First-principles data

r2SCAN run on Ta2NbW6Al3 [Immm, no. 71] (remark: doubtful: the cell and its end members may not have kept one structure) finished: enthalpy of mixing ΔH_mix from the Fm-3m end members TaW2Al and NbW2Al = -1.099 meV atom⁻¹